- InSc₄N₅ [No. 12], +2% biaxial strain in the (001) plane: SevenNet-l3i5 (machine-learned potential) average volume per atom 12.1 Å³ per atom
- ε-FeSi [P213], -4.5% uniaxial strain along [111]: HSEsol (remark: doubtful: the step to a band edge, which was taken from another method's bands, may not hold here) calculated energy gap 1.21 eV; vs experiment: unstrained FeSi (B20 (ε), P213): band gap = 0.05 eV
- Bi₂SbTe₂S [No. 164]: MACE-MPA-0 (machine-learned potential) (remark: without LO-TO splitting) maximum zone-center phonon frequency (no LO-TO splitting) 133 cm⁻¹
- V₂Ti₂WC₅ [No. 160]: DFT (PBEsol) (remark: doubtful: it includes the strain energy of another functional's geometry) heat of formation -0.61 eV atom⁻¹
- Al₈As₇Sb [No. 6], -1.2% uniaxial strain along [010]: DFT (r2SCAN) longest Sb bond length in the first coordination shell 2.636 Å, average transverse strain 0.282 %
- Au₂LiKS₂ [No. 38], +1.6% biaxial strain in the (001) plane: PET-MAD-S 1.6+D3(BJ) (machine-learned potential) lowest zone-centre optic mode frequency (negative when imaginary) -178.2 cm⁻¹
- Ta₅W₃ [No. 10], +4.5% shear strain between [001] and [010]: PET-MAD-S 1.6 (machine-learned potential) E_strained − E_unstrained 5.268 meV/atom, shear stress τ 2.263 GPa
- Y2Ga2AlInN6 [P1], P1 order with 71% unlike pairs: DFT (PBE) average volume per atom 14.1 Å³ per atom